## hafnium oxysulfide [P2$_1$3], temperature: 300
Boltzmann equation in PET-MAD, on a structure that the potential relaxed and DFT didn't results
wave-like tunneling fraction of κ$_L$ at 300 K from the Boltzmann transport equation with a machine learning potential: 1.54 %
4ph share of the total scattering rate of heat-carrying phonons at 300 K (phonon BTE with an ML potential): 3.1 %
mean free path above which phonons carry half of the heat at 300 K (Boltzmann transport, machine-learned potential): 44.7 nm
aa component of the lattice thermal conductivity tensor at 300 K (phonon Boltzmann equation, ML interatomic potential): 8.83 W m⁻¹ K⁻¹
lattice thermal conductivity along the b axis at 300 K from the Boltzmann transport equation with a machine-learning potential: 8.83 W m⁻¹ K⁻¹
phonon thermal conductivity along the c axis at 300 K from the BTE with an ML potential: 8.83 W m⁻¹ K⁻¹

## Zr$_2$HfGeO$_8$ [I$\bar{4}$], temperature: 300
Boltzmann equation in PET-MAD, on a structure that the potential relaxed and DFT didn't results
wave-like tunneling fraction of κ$_L$ at 300 K from the Boltzmann transport equation with a machine learning potential: 14.71 %
4ph share of the total scattering rate of heat-carrying phonons at 300 K (phonon BTE with an ML potential): 7.7 %
mean free path above which phonons carry half of the heat at 300 K (Boltzmann transport, machine-learned potential): 5.7 nm
aa component of the lattice thermal conductivity tensor at 300 K (phonon Boltzmann equation, ML interatomic potential): 3.71 W m⁻¹ K⁻¹
lattice thermal conductivity along the b axis at 300 K from the Boltzmann transport equation with a machine-learning potential: 3.71 W m⁻¹ K⁻¹
phonon thermal conductivity along the c axis at 300 K from the BTE with an ML potential: 2.21 W m⁻¹ K⁻¹

## ordered Cd$_{0.5}$Zn$_{0.5}$Sb$_2$ [P2$_1$2$_1$2$_1$], temperature: 300
Boltzmann equation in PET-MAD, on a structure that the potential relaxed and DFT didn't results
wave-like tunneling fraction of κ$_L$ at 300 K from the Boltzmann transport equation with a machine learning potential: 2.63 %
4ph share of the total scattering rate of heat-carrying phonons at 300 K (phonon BTE with an ML potential): 10.8 %
mean free path above which phonons carry half of the heat at 300 K (Boltzmann transport, machine-learned potential): 131.5 nm
aa component of the lattice thermal conductivity tensor at 300 K (phonon Boltzmann equation, ML interatomic potential): 3.08 W m⁻¹ K⁻¹
lattice thermal conductivity along the b axis at 300 K from the Boltzmann transport equation with a machine-learning potential: 3.11 W m⁻¹ K⁻¹
phonon thermal conductivity along the c axis at 300 K from the BTE with an ML potential: 2.43 W m⁻¹ K⁻¹

## Be2PdS3 [P-4m2], temperature: 300
Boltzmann equation in PET-MAD, on a structure that the potential relaxed and DFT didn't results
wave-like tunneling fraction of κ$_L$ at 300 K from the Boltzmann transport equation with a machine learning potential: 0.22 %
4ph share of the total scattering rate of heat-carrying phonons at 300 K (phonon BTE with an ML potential): 4.9 %
mean free path above which phonons carry half of the heat at 300 K (Boltzmann transport, machine-learned potential): 91.6 nm
aa component of the lattice thermal conductivity tensor at 300 K (phonon Boltzmann equation, ML interatomic potential): 53.67 W m⁻¹ K⁻¹
lattice thermal conductivity along the b axis at 300 K from the Boltzmann transport equation with a machine-learning potential: 53.67 W m⁻¹ K⁻¹
phonon thermal conductivity along the c axis at 300 K from the BTE with an ML potential: 14.03 W m⁻¹ K⁻¹

## CuPd3O4 [Pmna], temperature: 300
Boltzmann equation in PET-MAD, on a structure that the potential relaxed and DFT didn't results
wave-like tunneling fraction of κ$_L$ at 300 K from the Boltzmann transport equation with a machine learning potential: 0.94 %
4ph share of the total scattering rate of heat-carrying phonons at 300 K (phonon BTE with an ML potential): 7.1 %
mean free path above which phonons carry half of the heat at 300 K (Boltzmann transport, machine-learned potential): 107.7 nm
aa component of the lattice thermal conductivity tensor at 300 K (phonon Boltzmann equation, ML interatomic potential): 38.13 W m⁻¹ K⁻¹
lattice thermal conductivity along the b axis at 300 K from the Boltzmann transport equation with a machine-learning potential: 31.09 W m⁻¹ K⁻¹
phonon thermal conductivity along the c axis at 300 K from the BTE with an ML potential: 40.01 W m⁻¹ K⁻¹

## Be2SiO4 [I-42d], temperature: 300
Boltzmann equation in PET-MAD, on a structure that the potential relaxed and DFT didn't results
wave-like tunneling fraction of κ$_L$ at 300 K from the Boltzmann transport equation with a machine learning potential: 0.93 %
4ph share of the total scattering rate of heat-carrying phonons at 300 K (phonon BTE with an ML potential): 1.9 %
mean free path above which phonons carry half of the heat at 300 K (Boltzmann transport, machine-learned potential): 125.6 nm
aa component of the lattice thermal conductivity tensor at 300 K (phonon Boltzmann equation, ML interatomic potential): 89.60 W m⁻¹ K⁻¹
lattice thermal conductivity along the b axis at 300 K from the Boltzmann transport equation with a machine-learning potential: 89.60 W m⁻¹ K⁻¹
phonon thermal conductivity along the c axis at 300 K from the BTE with an ML potential: 88.49 W m⁻¹ K⁻¹

## PbPdZr [F$\bar{4}$3m], temperature: 300
Boltzmann equation in PET-MAD, on a structure that the potential relaxed and DFT didn't results
wave-like tunneling fraction of κ$_L$ at 300 K from the Boltzmann transport equation with a machine learning potential: 0.41 %
4ph share of the total scattering rate of heat-carrying phonons at 300 K (phonon BTE with an ML potential): 6.9 %
mean free path above which phonons carry half of the heat at 300 K (Boltzmann transport, machine-learned potential): 145.6 nm
aa component of the lattice thermal conductivity tensor at 300 K (phonon Boltzmann equation, ML interatomic potential): 10.84 W m⁻¹ K⁻¹
lattice thermal conductivity along the b axis at 300 K from the Boltzmann transport equation with a machine-learning potential: 10.84 W m⁻¹ K⁻¹
phonon thermal conductivity along the c axis at 300 K from the BTE with an ML potential: 10.84 W m⁻¹ K⁻¹

## LiBSe$_2$ [P$\bar{4}$m2], temperature: 300, grain: 20
Boltzmann equation in PET-MAD, on a structure that the potential relaxed and DFT didn't results
wave-like tunneling fraction of κ$_L$ at 300 K from the Boltzmann transport equation with a machine learning potential: 0.00 %
4ph share of the total scattering rate of heat-carrying phonons at 300 K (phonon BTE with an ML potential): 6.0 %
mean free path above which phonons carry half of the heat at 300 K (Boltzmann transport, machine-learned potential): 80.5 nm
aa component of the lattice thermal conductivity tensor at 300 K (phonon Boltzmann equation, ML interatomic potential): 45.90 W m⁻¹ K⁻¹
lattice thermal conductivity along the b axis at 300 K from the Boltzmann transport equation with a machine-learning potential: 45.90 W m⁻¹ K⁻¹
phonon thermal conductivity along the c axis at 300 K from the BTE with an ML potential: 16.98 W m⁻¹ K⁻¹